Computed values

With AM05, we obtain for La4Cu4As3P (Imm2) (at 6 GPa) a theoretical bandgap of 0.00 eV.
With HSE06, we obtain for CsOsF6 (R-3m, rhombohedral) a theoretical bandgap of 3.65 eV.